Simulation summary

According to DFT-r2SCAN, an O atom (bonded to 2 Ga and 2 Zn; 3.64 Å from the defect) at interstitial H (charge -1; as H on metal; nearest metals Ga at 1.6 Å, Zn at 2.1 Å, Zn at 2.8 Å, Ga at 2.9 Å and Zn at 3.5 Å) in a-Ga-Zn-O (cation ratio Ga:Zn = 2:1) (remark: such values missed their lab check; a learned potential made the glass; usually not the lowest form at this charge; includes a lasting rearrangement of the glass) has a ¹⁷O QCC (C_Q) of 3.13 MHz and an electric field gradient asymmetry parameter of 0.79.
According to LAK on r²SCAN geometries, an O atom (bonded to 1 In, 2 Ga and 1 Zn; 2.99 Å from the defect) at an O vacancy holding two H (charge +2; as one H on metal and a hydroxyl; the missing O was bonded to 1 In, 1 Ga and 1 Zn; nearest metals Ga at 2.0 Å, In at 2.2 Å, Zn at 2.2 Å, Ga at 3.2 Å and Ga at 3.8 Å) in amorphous mixed oxide of indium, gallium and zinc in the atomic proportions 1:4:1 (remark: such values missed their lab check; a learned potential made the glass) has a ¹⁷O QCC (C_Q) of 2.81 MHz.
At the DFT-r2SCAN level, an O atom (bonded to 1 In and 2 Ga at 1.83 to 2.29 Å) in amorphous In-Ga oxide (In:Ga = 1:2) (defect-free, quenched sample 7) (remark: such values missed their lab check; a learned potential made the glass) shows a ¹⁷O QCC (C_Q) of 6.28 MHz and an electric field gradient asymmetry parameter of 0.29.
According to HSE06 on r²SCAN geometries, an O atom (bonded to 3 In and 1 Zn; 3.25 Å from the defect) at interstitial H (charge +1; as a hydroxyl; nearest metals Ga at 2.4 Å, Zn at 2.7 Å, In at 2.7 Å, Ga at 2.8 Å and In at 3.2 Å) in amorphous mixed oxide of indium, gallium and zinc in the atomic proportions 3:2:1 (remark: such values missed their lab check; a learned potential made the glass; the sign means little, as η is near 1) has a ¹⁷O QCC (C_Q) of -2.38 MHz.
According to LAK on r²SCAN geometries, an O atom (bonded to 3 Ga; 3.78 Å from the defect) at an O vacancy (charge +2; the missing O was bonded to 2 Ga and 1 Zn; nearest metals Ga at 2.0 Å, Ga at 2.1 Å, Zn at 2.5 Å, Ga at 3.6 Å and Zn at 3.7 Å) in a-Ga-Zn-O (cation ratio Ga:Zn = 5:1) (remark: such values missed their lab check; a learned potential made the glass) has a ¹⁷O QCC (C_Q) of 5.60 MHz.
At the HSE06 on r²SCAN geometries level, an O atom (bonded to 3 In; 3.34 Å from the defect) at an O vacancy with one H 3.3 Å away (charge -1; as H on metal; the missing O was bonded to 3 In and 1 Zn; the metals nearest to the vacant site are In at 1.8 Å, In at 1.9 Å, In at 2.0 Å, In at 3.4 Å and In at 3.5 Å) in a-In-Zn-O (cation ratio In:Zn = 2:1) (remark: such values missed their lab check; a learned potential made the glass; metals trap two of the electrons, and in HSE06 such forms are almost never as stable as charge +1) shows a ¹⁷O QCC (C_Q) of 3.63 MHz.
According to DFT-r2SCAN, an O atom (bonded to 3 In at 2.08 to 2.33 Å) in amorphous mixed oxide of indium, gallium and zinc in the atomic proportions 4:1:1 (defect-free, melt-quenched sample 7) (remark: such values missed their lab check; a learned potential made the glass) has a ¹⁷O QCC (C_Q) of -2.46 MHz and an electric field gradient asymmetry parameter of 0.58.
According to DFT-r2SCAN, an O atom (bonded to 4 In at 2.12 to 2.28 Å) (the lower in coupling of 2 such) in a-In$_{2}$O$_{3}$ (defect-free, melt-quenched sample 7) (remark: such values missed their lab check; a learned potential made the glass) has a ¹⁷O QCC (C_Q) of 1.55 MHz and an electric field gradient asymmetry parameter of 0.67.
According to LAK on r²SCAN geometries, an O atom (bonded to 1 In, 1 Ga and 1 Zn; 2.57 Å from the defect) at an O vacancy holding one H (charge -1; as H on metal; the missing O was bonded to 2 In and 2 Zn; nearest metals In at 1.7 Å, Zn at 1.9 Å, In at 2.1 Å, Zn at 2.4 Å and Ga at 3.4 Å) in InGaZnO$_{4}$ quenched into the amorphous state at 3 K ps⁻¹ (remark: such values missed their lab check; a learned potential made the glass; it may ionize in a larger cell; metals trap two of the electrons, and in HSE06 such forms are almost never as stable as charge +1) has a ¹⁷O QCC (C_Q) of 4.16 MHz.
According to LAK on r²SCAN geometries, an O atom (bonded to 1 In and 3 Zn; to 4 Zn without the defect; 3.75 Å from the defect) at interstitial H (charge +1; as a hydroxyl; nearest metals In at 2.5 Å, Zn at 2.5 Å, Zn at 2.6 Å, Zn at 2.8 Å and Zn at 2.8 Å) in a-In-Zn-O (cation ratio In:Zn = 1:5) (remark: such values missed their lab check; a learned potential made the glass; includes a lasting rearrangement of the glass) has a ¹⁷O QCC (C_Q) of -1.77 MHz.
According to HSE06 on r²SCAN geometries, an O atom (bonded to 1 In and 2 Ga; 3.69 Å from the defect) at interstitial H (charge -1; as a hydroxyl; nearest metals Ga at 2.3 Å, Ga at 2.5 Å, In at 2.5 Å, In at 3.2 Å and In at 3.2 Å) in a-In-Ga-O (cation ratio In:Ga = 1:1) (remark: such values missed their lab check; a learned potential made the glass; metals trap two of the electrons, and in HSE06 such forms are almost never as stable as charge +1; includes a lasting rearrangement of the glass) has a ¹⁷O QCC (C_Q) of 4.65 MHz.
At the DFT-r2SCAN level, an O atom (bonded to 3 In and 1 Zn; 3.20 Å from the defect) at interstitial H (charge +1; as a hydroxyl; nearest metals Zn at 2.5 Å, Zn at 2.6 Å, In at 2.8 Å, In at 2.8 Å and In at 3.2 Å) in amorphous mixed oxide of indium, gallium and zinc in the atomic proportions 2:1:2 (remark: such values missed their lab check; a learned potential made the glass; includes a lasting rearrangement of the glass) shows a ¹⁷O QCC (C_Q) of -2.66 MHz and an electric field gradient asymmetry parameter of 0.72.
At the DFT-r2SCAN level, an O atom (bonded to 1 Ga and 3 Zn; 3.75 Å from the defect) at interstitial H (charge -1; as a hydroxyl; nearest metals Zn at 2.5 Å, Zn at 2.6 Å, Ga at 2.7 Å, Zn at 2.7 Å and Ga at 2.7 Å) in a-Ga-Zn-O (cation ratio Ga:Zn = 1:2) (remark: such values missed their lab check; a learned potential made the glass; metals trap two of the electrons, and in HSE06 such forms are almost never as stable as charge +1; includes a lasting rearrangement of the glass) shows a ¹⁷O QCC (C_Q) of 1.10 MHz and an electric field gradient asymmetry parameter of 0.51.
According to LAK on r²SCAN geometries, an O atom (bonded to 1 In, 1 Ga and 1 Zn; 2.13 Å from the defect) at an O vacancy holding two H (charge +2; as one H on metal and a hydroxyl; the missing O was bonded to 2 In and 1 Ga; nearest metals Ga at 1.8 Å, In at 2.1 Å, In at 2.5 Å, Ga at 2.9 Å and Zn at 3.1 Å) in amorphous mixed oxide of indium, gallium and zinc in the atomic proportions 2:3:1 (remark: such values missed their lab check; a learned potential made the glass) has a ¹⁷O QCC (C_Q) of -4.67 MHz.
According to HSE06 on r²SCAN geometries, an O atom (bonded to 3 Ga; 3.22 Å from the defect) at interstitial H (charge -1; as a hydroxyl; nearest metals Zn at 2.4 Å, Ga at 2.5 Å, Ga at 2.6 Å, Zn at 2.7 Å and Ga at 3.0 Å) in a-Ga-Zn-O (cation ratio Ga:Zn = 1:1) (remark: such values missed their lab check; a learned potential made the glass; metals trap two of the electrons; includes a lasting rearrangement of the glass) has a ¹⁷O QCC (C_Q) of 4.62 MHz.
According to DFT-r2SCAN, an O atom (bonded to 3 In; 3.30 Å from the defect) at an O vacancy with one H 2.0 Å away (charge -1; as H on metal; the missing O was bonded to 3 In and 1 Zn; the metals nearest to the vacant site are Zn at 1.5 Å, In at 2.0 Å, In at 2.3 Å, In at 2.8 Å and In at 3.0 Å) in a-In-Zn-O (cation ratio In:Zn = 1:1) (remark: such values missed their lab check; a learned potential made the glass; it may ionize in a larger cell; metals trap two of the electrons, and in HSE06 such forms are almost never as stable as charge +1) has a ¹⁷O QCC (C_Q) of 5.79 MHz and an electric field gradient asymmetry parameter of 0.45.